Calculated properties

Nb on Mo's site beside N on S's site in free-standing monolayer 2H-MoS2 / HSE06 (remark: such sites, shapes and spins missed their lab check) / Bader partial charge on the Nb atom, cell charge -1: 1.82 e / distance from N to the nearest Mo atom, charge state q = -1: 1.99 Å / Bader partial charge on the N atom, cell charge -1: -1.17 e / net magnetic moment from spin at q = -2: 0.0 μ_B / distance from Nb to the nearest N atom, charge state q = -2: 2.03 Å / Bader partial charge on the Nb atom, cell charge -2: 1.82 e